Relaxed structures from a DFT study of N2H4 adsorbed on bare Ti(0001)

They can include metastable forms and reference structures, such as a clean host or a free molecule. Learned potentials proposed many of the starting structures, and made any amorphous part.

A slab (H4N2Ti64, net moment 3.9 μB), relaxed in r2SCAN+rVV10 with the first 32 atoms held:
70
Lattice="11.7103 0 0 -5.8552 10.1414 0 0 0 24" pbc="T T F"
Ti 0 1.69 5
Ti 2.928 1.69 5
Ti 5.855 1.69 5
Ti 8.783 1.69 5
Ti -1.464 4.226 5
Ti 1.464 4.226 5
Ti 4.391 4.226 5
Ti 7.319 4.226 5
Ti -2.928 6.761 5
Ti 0 6.761 5
Ti 2.928 6.761 5
Ti 5.855 6.761 5
Ti -4.391 9.296 5
Ti -1.464 9.296 5
Ti 1.464 9.296 5
Ti 4.391 9.296 5
Ti 1.464 0.845 7.313
Ti 4.391 0.845 7.313
Ti 7.319 0.845 7.313
Ti 10.246 0.845 7.313
Ti 0 3.381 7.313
Ti 2.928 3.381 7.313
Ti 5.855 3.381 7.313
Ti 8.783 3.381 7.313
Ti -1.464 5.916 7.313
Ti 1.464 5.916 7.313
Ti 4.391 5.916 7.313
Ti 7.319 5.916 7.313
Ti -2.928 8.451 7.313
Ti 0 8.451 7.313
Ti 2.928 8.451 7.313
Ti 5.855 8.451 7.313
Ti 2.972 1.708 9.702
Ti -0.029 1.755 9.718
Ti 1.498 4.237 9.741
Ti 2.933 6.753 9.74
Ti -1.478 9.324 9.749
Ti 1.464 9.3 9.744
Ti 8.8 1.649 9.776
Ti 5.858 1.66 9.81
Ti 4.41 4.217 9.786
Ti 7.293 4.186 9.775
Ti -1.48 4.268 9.771
Ti -2.906 6.749 9.77
Ti -0.005 6.752 9.795
Ti 5.849 6.793 9.762
Ti -4.428 9.259 9.76
Ti 4.491 9.328 9.827
Ti 1.438 0.866 11.796
Ti 0.02 3.45 11.925
Ti 4.402 5.894 11.948
Ti 7.311 5.875 11.932
Ti -2.93 8.46 11.941
Ti -0.013 8.483 11.947
Ti 2.94 8.464 11.903
Ti 4.305 0.832 12.004
Ti 7.341 0.836 11.99
Ti 10.319 0.884 12.014
Ti 2.884 3.337 11.971
Ti 5.829 3.334 12.01
Ti 8.796 3.356 11.954
Ti -1.466 5.932 12.018
Ti 1.482 5.921 11.963
Ti 5.894 8.318 12.139
N 0.068 0.443 13.818
H 1.086 0.681 13.947
N 5.809 9.161 14.211
H -0.417 1.036 14.498
H 4.876 9.022 14.599
H 6.515 8.938 14.915

A slab (H4N2Ti64, net moment 3.3 μB), relaxed in r2SCAN+rVV10 with the first 32 atoms held:
70
Lattice="11.7103 0 0 -5.8552 10.1414 0 0 0 24" pbc="T T F"
Ti 0 1.69 5
Ti 2.928 1.69 5
Ti 5.855 1.69 5
Ti 8.783 1.69 5
Ti -1.464 4.226 5
Ti 1.464 4.226 5
Ti 4.391 4.226 5
Ti 7.319 4.226 5
Ti -2.928 6.761 5
Ti 0 6.761 5
Ti 2.928 6.761 5
Ti 5.855 6.761 5
Ti -4.391 9.296 5
Ti -1.464 9.296 5
Ti 1.464 9.296 5
Ti 4.391 9.296 5
Ti 1.464 0.845 7.313
Ti 4.391 0.845 7.313
Ti 7.319 0.845 7.313
Ti 10.246 0.845 7.313
Ti 0 3.381 7.313
Ti 2.928 3.381 7.313
Ti 5.855 3.381 7.313
Ti 8.783 3.381 7.313
Ti -1.464 5.916 7.313
Ti 1.464 5.916 7.313
Ti 4.391 5.916 7.313
Ti 7.319 5.916 7.313
Ti -2.928 8.451 7.313
Ti 0 8.451 7.313
Ti 2.928 8.451 7.313
Ti 5.855 8.451 7.313
Ti 0.008 1.706 9.732
Ti 2.91 6.744 9.748
Ti 0.012 6.765 9.724
Ti 2.96 1.699 9.766
Ti 5.868 1.667 9.791
Ti 8.749 1.669 9.752
Ti -1.456 4.181 9.759
Ti 1.447 4.202 9.766
Ti 4.398 4.241 9.751
Ti 7.335 4.238 9.756
Ti -2.935 6.773 9.782
Ti 5.9 6.776 9.813
Ti 4.423 9.216 9.796
Ti -4.414 9.3 9.773
Ti -1.486 9.297 9.767
Ti 1.484 9.297 9.776
Ti 10.252 0.843 11.885
Ti 1.47 0.886 11.923
Ti 5.853 3.394 11.944
Ti -1.426 5.884 11.89
Ti 1.434 5.896 11.925
Ti 4.374 5.968 11.943
Ti -0.026 8.439 11.94
Ti 4.389 0.839 11.982
Ti 7.327 0.814 11.999
Ti 8.78 3.348 11.953
Ti 0.007 3.361 11.985
Ti 2.944 3.414 11.958
Ti 7.366 5.861 12.028
Ti 2.915 8.41 11.993
Ti -2.961 8.475 11.992
Ti 5.915 8.455 12.089
N -4.256 7.452 13.458
N 4.404 7.626 13.454
H 4.12 8.427 14.029
H 4.432 6.858 14.135
H -3.448 7.455 14.086
H 6.665 7.539 14.102

A slab (H4N2Ti64, net moment 10.6 μB), relaxed in rev-vdW-DF2 with the first 32 atoms held:
70
Lattice="11.6682 0 0 -5.8341 10.1049 0 0 0 23.9136" pbc="T T F"
Ti 0 1.684 4.982
Ti 2.917 1.684 4.982
Ti 5.834 1.684 4.982
Ti 8.751 1.684 4.982
Ti -1.459 4.211 4.982
Ti 1.459 4.211 4.982
Ti 4.375 4.211 4.982
Ti 7.293 4.211 4.982
Ti -2.917 6.737 4.982
Ti 0 6.737 4.982
Ti 2.917 6.737 4.982
Ti 5.834 6.737 4.982
Ti -4.375 9.262 4.982
Ti -1.459 9.262 4.982
Ti 1.459 9.262 4.982
Ti 4.375 9.262 4.982
Ti 1.459 0.842 7.287
Ti 4.375 0.842 7.287
Ti 7.293 0.842 7.287
Ti 10.209 0.842 7.287
Ti 0 3.369 7.287
Ti 2.918 3.369 7.287
Ti 5.834 3.369 7.287
Ti 8.751 3.369 7.287
Ti -1.459 5.895 7.287
Ti 1.459 5.895 7.287
Ti 4.375 5.895 7.287
Ti 7.293 5.895 7.287
Ti -2.917 8.421 7.287
Ti 0 8.421 7.287
Ti 2.918 8.421 7.287
Ti 5.834 8.421 7.287
Ti 0.097 1.73 9.641
Ti -2.905 6.651 9.631
Ti 4.386 9.158 9.641
Ti -1.384 9.28 9.626
Ti 2.86 1.58 9.686
Ti 5.795 1.719 9.684
Ti 8.683 1.714 9.659
Ti -1.459 4.151 9.704
Ti 4.403 4.188 9.694
Ti 7.236 4.237 9.688
Ti 1.425 4.273 9.657
Ti -0.017 6.747 9.7
Ti 2.846 6.726 9.654
Ti 5.9 6.833 9.683
Ti -4.495 9.335 9.704
Ti 1.494 9.292 9.699
Ti 10.261 0.818 11.652
Ti -2.925 8.421 11.664
Ti 4.318 0.813 11.818
Ti 0.061 3.321 11.847
Ti 2.863 3.314 11.777
Ti -1.458 5.881 11.844
Ti 4.396 5.964 11.772
Ti 7.283 5.958 11.838
Ti 2.979 8.391 11.829
Ti 7.268 0.856 11.86
Ti 5.854 3.353 11.895
Ti 8.719 3.377 11.851
Ti 1.463 5.89 11.869
Ti 0.006 8.424 11.851
Ti 1.409 0.835 12.187
Ti 5.829 8.446 12.185
N 1.221 0.091 14.313
N 6.032 9.143 14.314
H 5.115 9.608 14.42
H -3.696 9.733 14.419
H 1.084 0.75 15.093
H 6.169 8.483 15.094

A slab (H4N2Ti64, net moment 3.6 μB), relaxed in vdW-DF2 with the first 32 atoms held:
70
Lattice="11.8977 0 0 -5.9488 10.3037 0 0 0 24.384" pbc="T T F"
Ti 0 1.717 5.08
Ti 2.975 1.717 5.08
Ti 5.949 1.717 5.08
Ti 8.924 1.717 5.08
Ti -1.487 4.294 5.08
Ti 1.487 4.294 5.08
Ti 4.461 4.294 5.08
Ti 7.436 4.294 5.08
Ti -2.975 6.869 5.08
Ti 0 6.869 5.08
Ti 2.975 6.869 5.08
Ti 5.949 6.869 5.08
Ti -4.461 9.445 5.08
Ti -1.487 9.445 5.08
Ti 1.487 9.445 5.08
Ti 4.461 9.445 5.08
Ti 1.487 0.859 7.43
Ti 4.461 0.859 7.43
Ti 7.436 0.859 7.43
Ti 10.41 0.859 7.43
Ti 0 3.435 7.43
Ti 2.975 3.435 7.43
Ti 5.949 3.435 7.43
Ti 8.924 3.435 7.43
Ti -1.487 6.011 7.43
Ti 1.487 6.011 7.43
Ti 4.461 6.011 7.43
Ti 7.436 6.011 7.43
Ti -2.975 8.586 7.43
Ti 0 8.586 7.43
Ti 2.975 8.586 7.43
Ti 5.949 8.586 7.43
Ti 8.859 1.744 9.837
Ti 0.092 1.754 9.833
Ti 1.459 4.354 9.848
Ti -2.969 6.791 9.817
Ti 2.911 6.857 9.844
Ti 4.48 9.353 9.841
Ti -1.424 9.464 9.815
Ti 2.923 1.634 9.873
Ti 5.918 1.743 9.868
Ti -1.488 4.24 9.894
Ti 4.484 4.275 9.888
Ti 7.391 4.315 9.872
Ti -0.019 6.881 9.882
Ti 6 6.953 9.869
Ti -4.568 9.512 9.931
Ti 1.517 9.47 9.887
Ti 10.45 0.855 11.887
Ti -2.949 8.562 11.916
Ti 4.412 0.839 12.043
Ti 2.919 3.392 12.027
Ti 4.474 6.075 12.02
Ti 7.423 0.876 12.088
Ti 0.057 3.396 12.082
Ti 5.975 3.413 12.114
Ti 8.893 3.43 12.081
Ti -1.49 6.002 12.071
Ti 1.483 6.016 12.091
Ti 7.426 6.062 12.061
Ti 0.001 8.593 12.08
Ti 3.023 8.557 12.062
Ti 1.466 0.898 12.393
Ti 5.93 8.557 12.39
N 1.249 0.099 14.568
N 6.141 9.318 14.567
H 5.247 9.792 14.732
H -3.806 9.931 14.738
H 1.081 0.749 15.343
H 6.305 8.669 15.344

A slab (H4N2Ti64, net moment 4.1 μB), relaxed in RPBE with the first 32 atoms held:
70
Lattice="11.8731 0 0 -5.9366 10.2824 0 0 0 24.3336" pbc="T T F"
Ti 0 1.714 5.069
Ti 2.969 1.714 5.069
Ti 5.936 1.714 5.069
Ti 8.905 1.714 5.069
Ti -1.484 4.285 5.069
Ti 1.484 4.285 5.069
Ti 4.452 4.285 5.069
Ti 7.421 4.285 5.069
Ti -2.969 6.855 5.069
Ti 0 6.855 5.069
Ti 2.969 6.855 5.069
Ti 5.936 6.855 5.069
Ti -4.452 9.425 5.069
Ti -1.484 9.425 5.069
Ti 1.484 9.425 5.069
Ti 4.452 9.425 5.069
Ti 1.484 0.857 7.415
Ti 4.452 0.857 7.415
Ti 7.421 0.857 7.415
Ti 10.388 0.857 7.415
Ti 0 3.428 7.415
Ti 2.969 3.428 7.415
Ti 5.936 3.428 7.415
Ti 8.905 3.428 7.415
Ti -1.484 5.998 7.415
Ti 1.484 5.998 7.415
Ti 4.452 5.998 7.415
Ti 7.421 5.998 7.415
Ti -2.969 8.569 7.415
Ti 0 8.569 7.415
Ti 2.969 8.569 7.415
Ti 5.936 8.569 7.415
Ti 0.082 1.745 9.836
Ti 8.846 1.741 9.82
Ti -2.958 6.782 9.813
Ti 2.92 6.842 9.846
Ti 4.474 9.344 9.842
Ti -1.418 9.441 9.807
Ti 2.932 1.637 9.863
Ti 5.914 1.734 9.869
Ti -1.481 4.24 9.865
Ti 1.464 4.332 9.851
Ti 4.472 4.269 9.864
Ti 7.385 4.303 9.868
Ti -0.003 6.861 9.873
Ti 5.989 6.923 9.862
Ti 1.511 9.445 9.862
Ti -4.547 9.486 9.924
Ti 10.382 0.876 11.896
Ti -2.923 8.541 11.912
Ti 4.422 0.835 12.044
Ti 2.946 3.397 12.022
Ti 4.468 6.032 12.018
Ti 7.417 0.862 12.068
Ti 0.021 3.421 12.07
Ti 5.937 3.424 12.099
Ti 8.888 3.428 12.059
Ti -1.477 5.983 12.059
Ti 1.478 6.004 12.096
Ti 7.42 6.03 12.061
Ti 0.01 8.574 12.068
Ti 2.981 8.555 12.053
Ti 1.468 0.899 12.299
Ti 5.91 8.538 12.297
N 1.243 0.081 14.485
N 6.128 9.334 14.485
H 5.228 9.824 14.579
H -3.793 9.874 14.578
H 1.141 0.719 15.285
H 6.231 8.696 15.285

A slab (H4N2Ti64, net moment 11 μB), relaxed in rev-vdW-DF2 with the first 32 atoms held:
70
Lattice="11.6682 0 0 -5.8341 10.1049 0 0 0 23.9136" pbc="T T F"
Ti 0 1.684 4.982
Ti 2.917 1.684 4.982
Ti 5.834 1.684 4.982
Ti 8.751 1.684 4.982
Ti -1.459 4.211 4.982
Ti 1.459 4.211 4.982
Ti 4.375 4.211 4.982
Ti 7.293 4.211 4.982
Ti -2.917 6.737 4.982
Ti 0 6.737 4.982
Ti 2.917 6.737 4.982
Ti 5.834 6.737 4.982
Ti -4.375 9.262 4.982
Ti -1.459 9.262 4.982
Ti 1.459 9.262 4.982
Ti 4.375 9.262 4.982
Ti 1.459 0.842 7.287
Ti 4.375 0.842 7.287
Ti 7.293 0.842 7.287
Ti 10.209 0.842 7.287
Ti 0 3.369 7.287
Ti 2.918 3.369 7.287
Ti 5.834 3.369 7.287
Ti 8.751 3.369 7.287
Ti -1.459 5.895 7.287
Ti 1.459 5.895 7.287
Ti 4.375 5.895 7.287
Ti 7.293 5.895 7.287
Ti -2.917 8.421 7.287
Ti 0 8.421 7.287
Ti 2.918 8.421 7.287
Ti 5.834 8.421 7.287
Ti 4.369 4.227 9.648
Ti -1.487 9.286 9.649
Ti 1.453 9.293 9.65
Ti -0.001 1.738 9.66
Ti 2.946 1.682 9.672
Ti 5.824 1.661 9.697
Ti 8.684 1.658 9.656
Ti -1.469 4.17 9.678
Ti 1.4 4.199 9.678
Ti 7.281 4.205 9.654
Ti -2.927 6.742 9.709
Ti 2.89 6.725 9.686
Ti 0.003 6.781 9.651
Ti 5.875 6.772 9.749
Ti 4.395 9.183 9.706
Ti -4.434 9.274 9.68
Ti 10.213 0.848 11.761
Ti 1.457 0.883 11.807
Ti 8.751 3.327 11.82
Ti 2.926 3.408 11.805
Ti 5.811 3.377 11.824
Ti -1.386 5.858 11.795
Ti 1.418 5.859 11.828
Ti 4.383 5.91 11.835
Ti -0.023 8.447 11.814
Ti -2.94 8.468 11.841
Ti 4.365 0.823 11.868
Ti 7.292 0.811 11.879
Ti -0.008 3.373 11.91
Ti 7.347 5.789 11.9
Ti 2.863 8.421 11.855
Ti 5.887 8.446 11.981
N -4.234 7.414 13.294
N 4.315 7.551 13.285
H 4.187 8.44 13.813
H -3.399 7.55 13.898
H 4.232 6.824 14.019
H 6.675 7.311 13.984

A slab (H4N2Ti64, net moment 3.9 μB), relaxed in vdW-DF2 with the first 32 atoms held:
70
Lattice="11.8977 0 0 -5.9488 10.3037 0 0 0 24.384" pbc="T T F"
Ti 0 1.717 5.08
Ti 2.975 1.717 5.08
Ti 5.949 1.717 5.08
Ti 8.924 1.717 5.08
Ti -1.487 4.294 5.08
Ti 1.487 4.294 5.08
Ti 4.461 4.294 5.08
Ti 7.436 4.294 5.08
Ti -2.975 6.869 5.08
Ti 0 6.869 5.08
Ti 2.975 6.869 5.08
Ti 5.949 6.869 5.08
Ti -4.461 9.445 5.08
Ti -1.487 9.445 5.08
Ti 1.487 9.445 5.08
Ti 4.461 9.445 5.08
Ti 1.487 0.859 7.43
Ti 4.461 0.859 7.43
Ti 7.436 0.859 7.43
Ti 10.41 0.859 7.43
Ti 0 3.435 7.43
Ti 2.975 3.435 7.43
Ti 5.949 3.435 7.43
Ti 8.924 3.435 7.43
Ti -1.487 6.011 7.43
Ti 1.487 6.011 7.43
Ti 4.461 6.011 7.43
Ti 7.436 6.011 7.43
Ti -2.975 8.586 7.43
Ti 0 8.586 7.43
Ti 2.975 8.586 7.43
Ti 5.949 8.586 7.43
Ti 8.865 1.704 9.843
Ti 0.005 1.755 9.848
Ti 4.448 4.304 9.829
Ti 7.435 4.303 9.848
Ti 0.004 6.904 9.831
Ti -1.522 9.459 9.848
Ti 1.49 9.469 9.837
Ti 3.002 1.73 9.857
Ti 5.952 1.694 9.882
Ti -1.499 4.249 9.852
Ti 1.441 4.28 9.868
Ti -2.999 6.897 9.923
Ti 2.95 6.864 9.877
Ti 4.476 9.379 9.894
Ti -4.498 9.453 9.869
Ti 5.975 6.898 9.96
Ti 1.499 0.901 12.039
Ti 10.411 0.874 11.998
Ti 2.986 3.478 12.048
Ti 5.924 3.457 12.044
Ti -1.418 5.96 12.007
Ti -0.013 8.606 12.034
Ti 7.449 0.816 12.097
Ti 4.457 0.852 12.088
Ti -0.013 3.437 12.12
Ti 8.922 3.406 12.053
Ti 1.437 5.978 12.06
Ti 4.439 5.993 12.069
Ti 2.931 8.578 12.092
Ti -2.994 8.664 12.121
Ti 7.478 5.903 12.168
Ti 5.997 8.645 12.202
N -4.266 7.53 13.609
N 4.457 7.762 13.577
H 4.541 6.972 14.235
H -3.433 7.489 14.211
H 4.156 8.524 14.199
H 6.871 7.637 14.286

A slab (H4N2Ti64, net moment 5.2 μB), relaxed in RPBE with the first 32 atoms held:
70
Lattice="11.8731 0 0 -5.9366 10.2824 0 0 0 24.3336" pbc="T T F"
Ti 0 1.714 5.069
Ti 2.969 1.714 5.069
Ti 5.936 1.714 5.069
Ti 8.905 1.714 5.069
Ti -1.484 4.285 5.069
Ti 1.484 4.285 5.069
Ti 4.452 4.285 5.069
Ti 7.421 4.285 5.069
Ti -2.969 6.855 5.069
Ti 0 6.855 5.069
Ti 2.969 6.855 5.069
Ti 5.936 6.855 5.069
Ti -4.452 9.425 5.069
Ti -1.484 9.425 5.069
Ti 1.484 9.425 5.069
Ti 4.452 9.425 5.069
Ti 1.484 0.857 7.415
Ti 4.452 0.857 7.415
Ti 7.421 0.857 7.415
Ti 10.388 0.857 7.415
Ti 0 3.428 7.415
Ti 2.969 3.428 7.415
Ti 5.936 3.428 7.415
Ti 8.905 3.428 7.415
Ti -1.484 5.998 7.415
Ti 1.484 5.998 7.415
Ti 4.452 5.998 7.415
Ti 7.421 5.998 7.415
Ti -2.969 8.569 7.415
Ti 0 8.569 7.415
Ti 2.969 8.569 7.415
Ti 5.936 8.569 7.415
Ti 0.009 1.742 9.827
Ti 8.862 1.703 9.841
Ti -1.48 4.24 9.843
Ti 4.449 4.298 9.832
Ti 7.433 4.295 9.84
Ti 0.012 6.87 9.818
Ti 1.5 9.441 9.849
Ti 2.999 1.728 9.86
Ti 5.945 1.691 9.876
Ti 1.465 4.266 9.85
Ti -2.983 6.875 9.893
Ti 2.95 6.851 9.852
Ti 5.97 6.874 9.92
Ti 4.481 9.349 9.883
Ti -4.485 9.422 9.862
Ti -1.515 9.433 9.852
Ti 1.487 0.887 12.022
Ti 10.396 0.859 11.984
Ti 8.904 3.413 12.048
Ti 5.927 3.453 12.036
Ti -1.431 5.958 11.992
Ti 1.448 5.97 12.03
Ti -0.019 8.567 12.029
Ti 4.452 0.849 12.08
Ti 7.434 0.83 12.09
Ti 0.005 3.421 12.079
Ti 2.984 3.473 12.055
Ti 7.459 5.924 12.141
Ti 4.429 6.019 12.051
Ti 2.944 8.549 12.088
Ti -3.003 8.617 12.106
Ti 5.986 8.585 12.196
N -4.28 7.525 13.582
N 4.444 7.734 13.56
H 4.2 8.559 14.135
H -3.455 7.494 14.2
H 6.813 7.623 14.246
H 4.443 6.965 14.25
